DFT-PBEsol run on LiC (Immm), +1.2% biaxial strain in the (001) plane finished: longest distance from C to its first shell of neighbours = 1.260 Å, strain normal to the (001) plane = -0.402 %
DFT-PBEsol run on CO2 (Ima2, #46), (010)-plane biaxial strain: -1% finished: longest distance from C to its first shell of neighbours = 1.403 Å, strain normal to the (010) plane = 1.322 %
DFT-PBEsol run on Sn2CGe (Pmm2), at 1.5 GPa finished: longest distance from C to its first shell of neighbours = 1.971 Å, change in volume = -2.064 %
DFT-PBE run on CO4Si (C2221, #20), under an applied pressure of 5 GPa finished: longest distance from C to its first shell of neighbours = 1.389 Å, change in volume = -7.511 %
DFT-r2SCAN run on CGeSi2 (P1, #1) finished: longest distance from C to its first shell of neighbours = 2.151 Å
DFT-r2SCAN run on C2Nb3W (Cm, #8), uniaxial strain ∥ [001]: -1% finished: longest distance from C to its first shell of neighbours = 2.205 Å, mean transverse strain = 0.257 %
DFT-PBEsol run on C3Si3Ta5Ti (Cm, #8), (001)-plane biaxial strain: -0.75% finished: longest distance from C to its first shell of neighbours = 2.356 Å, strain normal to the (001) plane = 0.767 %
DFT-r2SCAN run on Ta6NbC7 (Immm) finished: longest distance from C to its first shell of neighbours = 2.248 Å
DFT-PBE run on CSe6Sn2 (C222, #21), under an applied pressure of 3 GPa finished: longest distance from C to its first shell of neighbours = 1.981 Å, change in volume = -10.59 %
DFT-r2SCAN run on C5Hf2NbTi2 (Imm2, #44), (001)-plane biaxial strain: +1% finished: longest distance from C to its first shell of neighbours = 2.311 Å, strain normal to the (001) plane = -0.473 %
DFT-PBE run on CCrNTi (Cm, #8), uniaxial strain ∥ [010]: +3.6% finished: longest distance from C to its first shell of neighbours = 2.158 Å, mean transverse strain = -0.743 %
DFT-r2SCAN run on C2Nb2Sr (P2/m, #10), (010)-plane biaxial strain: +1% finished: longest distance from C to its first shell of neighbours = 2.175 Å, strain normal to the (010) plane = -0.574 %
DFT-PBEsol run on C5Ta3VW (Imm2, #44), (001)-plane biaxial strain: +2% finished: longest distance from C to its first shell of neighbours = 2.230 Å, strain normal to the (001) plane = -1.348 %
DFT-PBEsol run on Hf2TiC3 (P2/m), -3.6% biaxial strain in the (001) plane finished: longest distance from C to its first shell of neighbours = 2.269 Å, strain normal to the (001) plane = 2.126 %
DFT-PBE run on AgAlB4C4 (P2/m, #10), uniaxial strain ∥ [001]: +0.5% finished: longest distance from C to its first shell of neighbours = 1.639 Å, mean transverse strain = -0.115 %
DFT-r2SCAN run on C3Ge5Si8 (Pm, #6), under an applied pressure of 8 GPa finished: longest distance from C to its first shell of neighbours = 2.103 Å, change in volume = -6.937 %
DFT-r2SCAN run on C4MoTa2W (Amm2, #38), (010)-plane biaxial strain: -3% finished: longest distance from C to its first shell of neighbours = 2.251 Å, strain normal to the (010) plane = 1.191 %
DFT-PBE run on GeSi3C4 (Cm), -1% biaxial strain in the (001) plane finished: longest distance from C to its first shell of neighbours = 1.909 Å, strain normal to the (001) plane = 0.361 %
DFT-PBEsol run on CNb4P3 (Pmmm, #47) finished: longest distance from C to its first shell of neighbours = 2.449 Å
DFT-PBE run on CN5Zr6 (C2/m, #12), (010)-plane biaxial strain: +0.5% finished: longest distance from C to its first shell of neighbours = 2.304 Å, strain normal to the (010) plane = -0.193 %
DFT-PBEsol run on C3Ta2W (C2/m, #12), (001)-plane biaxial strain: -0.5% finished: longest distance from C to its first shell of neighbours = 2.213 Å, strain normal to the (001) plane = 0.389 %
DFT-PBEsol run on CNNbTa (Cm, #8), uniaxial strain ∥ [010]: -2.4% finished: longest distance from C to its first shell of neighbours = 2.243 Å, mean transverse strain = 0.617 %
DFT-PBE run on C8Ta7Ti (Pmmm, #47), (001)-plane biaxial strain: +1.6% finished: longest distance from C to its first shell of neighbours = 2.271 Å, strain normal to the (001) plane = -0.874 %
DFT-PBE run on CsB2C6 (Amm2), +1.6% uniaxial strain along [010] finished: longest distance from C to its first shell of neighbours = 1.539 Å, mean transverse strain = -0.213 %